DFT results

Calculations on substitutional Er on the C site in 4H-carborundum (4H structure, Er displaced from the quasi-cubic C site on relaxation, defect charge +2, 1 unpaired spin, no electron-phonon scattering, defect density 1e20 cm^-3, orientationally averaged) with r2SCAN + T-matrix and Boltzmann transport (remark: this method missed its lab check on dopants that give free carriers; the defect's scattering is probably a little low; leaves out scattering by the defect's spin or reorientation) yield a κ<sub>L</sub> at 200 K of 118 W/m-K, a κ<sub>L</sub> at 400 K of 71.5 W/m-K and a κ<sub>L</sub> at 600 K of 55.9 W/m-K.